First-principles data

gas-phase reaction AlMe2(OH) → AlMe(OH) + Me by CCSD(T)//PBE0-D3(BJ) (remark: not checked against measurements) → bond dissociation energy at 298 K (as an enthalpy) 343.5 kJ mol⁻¹
the gas-phase reaction SiMe3(CF3) → SiMe2(CF3) + Me by CCSD(T)//PBE0-D3(BJ) → bond dissociation energy at 298 K (as an enthalpy) 391.0 kJ mol⁻¹
gas-phase reaction IrCp(C2Me2)(CO) → IrCp(C2Me2) + CO, C2Me2: 2-butyne by r²SCAN-D4//PBE0-D3(BJ) (remark: not checked against measurements) → bond dissociation energy at 298 K (as an enthalpy) 136.8 kJ mol⁻¹
gas-phase reaction SiH2Me2 → SiHMe2 + H by r²SCAN-D4//PBE0-D3(BJ) → bond dissociation energy at 298 K (as an enthalpy) 372.7 kJ mol⁻¹
gas-phase reaction SnF4(NCMe) → SnF4 + MeCN, NCMe: acetonitrile by ωB97M-V//PBE0-D3(BJ) (remark: not checked against measurements) → bond dissociation energy at 298 K (as an enthalpy) 71.6 kJ mol⁻¹, reaction Gibbs free energy at 298 K and 1 bar 33 kJ mol⁻¹, reaction Gibbs free energy at 500 K and 1 bar 4 kJ mol⁻¹, reaction Gibbs free energy at 700 K and 1 bar -25 kJ mol⁻¹
the gas-phase reaction Zn(guan)2 → Zn(guan) + guan, guan: N,N'-diisopropyl-2-dimethylamidoguanidinato by ωB97M-V//PBE0-D3(BJ) (remark: not checked against measurements) → bond dissociation energy at 298 K (as an enthalpy) 381.2 kJ mol⁻¹, reaction Gibbs free energy at 298 K and 1 bar 314 kJ mol⁻¹, reaction Gibbs free energy at 500 K and 1 bar 266 kJ mol⁻¹, reaction Gibbs free energy at 700 K and 1 bar 218 kJ mol⁻¹
the gas-phase reaction In(dmp) → In + dmp, dmp: 3-dimethylaminopropyl by ωB97M-V//PBE0-D3(BJ) (remark: not checked against measurements; spin-orbit coupling is treated only roughly) → bond dissociation energy at 298 K (as an enthalpy) 240.3 kJ mol⁻¹, reaction Gibbs free energy at 298 K and 1 bar 198 kJ mol⁻¹, reaction Gibbs free energy at 500 K and 1 bar 168 kJ mol⁻¹, reaction Gibbs free energy at 700 K and 1 bar 138 kJ mol⁻¹
the gas-phase reaction SiH3(NHEt) → SiH3 + NHEt by ωB97M-V//PBE0-D3(BJ) (remark: not checked against measurements) → bond dissociation energy at 298 K (as an enthalpy) 403.0 kJ mol⁻¹, reaction Gibbs free energy at 298 K and 1 bar 355 kJ mol⁻¹, reaction Gibbs free energy at 500 K and 1 bar 322 kJ mol⁻¹, reaction Gibbs free energy at 700 K and 1 bar 288 kJ mol⁻¹
gas-phase reaction ZnMePh → ZnMe + Ph by PBE0-D3(BJ) (remark: not checked against measurements) → bond dissociation energy at 298 K (as an enthalpy) 330.9 kJ mol⁻¹, entropy of reaction at 298 K and 1 bar 167 J/(mol K)
gas-phase reaction VCl4 → VCl3 + Cl by CCSD(T)//PBE0-D3(BJ) (remark: the program warned about an electronic state) → bond dissociation energy at 298 K (as an enthalpy) 312.9 kJ mol⁻¹
gas-phase reaction SiH2Me2 → SiH2Me + Me by PBE0-D3(BJ) → bond dissociation energy at 298 K (as an enthalpy) 364.2 kJ mol⁻¹, entropy of reaction at 298 K and 1 bar 166 J/(mol K)
gas-phase reaction NbI5 → NbI4 + I by ωB97M-V//PBE0-D3(BJ) (remark: not checked against measurements; unsure, as CCSD(T) disagrees) → bond dissociation energy at 298 K (as an enthalpy) 93.6 kJ mol⁻¹, reaction Gibbs free energy at 298 K and 1 bar 52 kJ mol⁻¹, reaction Gibbs free energy at 500 K and 1 bar 22 kJ mol⁻¹, reaction Gibbs free energy at 700 K and 1 bar -7 kJ mol⁻¹
gas-phase reaction TaF → Ta + F by ωB97M(2)//PBE0-D3(BJ) (remark: spin-orbit coupling is treated only roughly) → bond dissociation energy at 298 K (as an enthalpy) 561.8 kJ mol⁻¹
gas-phase reaction NiCl2 → NiCl + Cl by PBE0-D3(BJ) → bond dissociation energy at 298 K (as an enthalpy) 375.1 kJ mol⁻¹, entropy of reaction at 298 K and 1 bar 123 J/(mol K)
the gas-phase reaction GeH2I2 → GeHI2 + H by CCSD(T)//PBE0-D3(BJ) → bond dissociation energy at 298 K (as an enthalpy) 324.5 kJ mol⁻¹
gas-phase reaction Hf(NMe2)3(OtBu) → Hf(NMe2)3 + OtBu by PBE0-D3(BJ) (remark: not checked against measurements) → bond dissociation energy at 298 K (as an enthalpy) 494.4 kJ mol⁻¹, entropy of reaction at 298 K and 1 bar 172 J/(mol K)
the gas-phase reaction MoMe5 → MoMe4 + Me by CCSD(T)//PBE0-D3(BJ) → bond dissociation energy at 298 K (as an enthalpy) 139.8 kJ mol⁻¹
gas-phase reaction Ta(NEt)(NH2)3 → Ta(NEt)(NH2)2 + NH2 by CCSD(T)//PBE0-D3(BJ) (remark: not checked against measurements) → bond dissociation energy at 298 K (as an enthalpy) 422.9 kJ mol⁻¹
gas-phase reaction Sb(NHtBu)3 → Sb(NHtBu)2 + NHtBu by ωB97M(2)//PBE0-D3(BJ) (remark: not checked against measurements) → bond dissociation energy at 298 K (as an enthalpy) 266.3 kJ mol⁻¹
gas-phase reaction RuCpEt(CO)2 → RuCp(CO)2 + Et by r²SCAN-D4//PBE0-D3(BJ) (remark: not checked against measurements) → bond dissociation energy at 298 K (as an enthalpy) 203.4 kJ mol⁻¹
gas-phase reaction ZrCl3(OMe) → ZrCl2(OMe) + Cl by CCSD(T)//PBE0-D3(BJ) (remark: not checked against measurements) → bond dissociation energy at 298 K (as an enthalpy) 479.5 kJ mol⁻¹
gas-phase reaction Zr(tBu)4 → Zr(tBu)3 + tBu by ωB97M(2)//PBE0-D3(BJ) (remark: not checked against measurements) → bond dissociation energy at 298 K (as an enthalpy) 262.7 kJ mol⁻¹
gas-phase reaction SiI(OMe)3 → SiI(OMe)2 + OMe by r²SCAN-D4//PBE0-D3(BJ) (remark: not checked against measurements) → bond dissociation energy at 298 K (as an enthalpy) 458.4 kJ mol⁻¹
gas-phase reaction SbCl2(NiPr2) → SbCl2 + NiPr2 by ωB97M-V//PBE0-D3(BJ) (remark: not checked against measurements) → bond dissociation energy at 298 K (as an enthalpy) 232.0 kJ mol⁻¹, reaction Gibbs free energy at 298 K and 1 bar 173 kJ mol⁻¹, reaction Gibbs free energy at 500 K and 1 bar 131 kJ mol⁻¹, reaction Gibbs free energy at 700 K and 1 bar 90 kJ mol⁻¹